When C10H10O4S2 (space group No. 2) is calculated with r2SCAN+rVV10, the effective mass of electrons is 2.10 m₀.
When CaLaMgGa (space group No. 216) is calculated with r2SCAN, the imaginary dielectric function ε_2 (interband only) at 0.5 eV is 23, the imaginary dielectric function ε_2 (interband only) at 0.75 eV is 46, the imaginary dielectric function ε_2 (interband only) at 1 eV is 26, the imaginary dielectric function ε_2 (interband only) at 1.25 eV is 20, the imaginary dielectric function ε_2 (interband only) at 1.5 eV is 22 and the imaginary dielectric function ε_2 (interband only) at 2 eV is 30.
We ran r2SCAN on Y3Os (space group No. 62) and found that its imaginary dielectric function ε_2 (interband only) at 0.5 eV is 67, its imaginary dielectric function ε_2 (interband only) at 0.75 eV is 47, its imaginary dielectric function ε_2 (interband only) at 1 eV is 33, its imaginary dielectric function ε_2 (interband only) at 1.25 eV is 22, its imaginary dielectric function ε_2 (interband only) at 1.5 eV is 19 and its imaginary dielectric function ε_2 (interband only) at 2 eV is 20.
We ran r2SCAN on La2RuCu3 (space group No. 8) and found that its compression modulus is 66 GPa.
When Ni2Rh2Zn (space group No. 12) is calculated with r2SCAN, the E_f is -0.1 eV/atom.
When CsDyBeSe3 (space group P21/m) is calculated with r2SCAN+rVV10 (remark: 4f levels left out), the energy above hull (E_hull) is 38 meV/atom and the density is 5.10 g/cm³.
When LaYRh4Ge4 (space group P4/mmm) is calculated with r2SCAN, the free-carrier plasma frequency is 3.86 eV, the root mean square (RMS) electron velocity on the Fermi surface is 4.66 ×10⁵ m/s, the ρ·λ is 17.9 ×10⁻¹⁶ Ω m², the minimum unscreened plasma frequency is 3.31 eV, the maximum plasma frequency is 4.78 eV and the resistivity × MFP along the best axis is 14.2 ×10⁻¹⁶ Ω m².
When CuCd2(PO4)2 (space group P-1) is calculated with HSE06, the computed band-gap energy is 4.1 eV.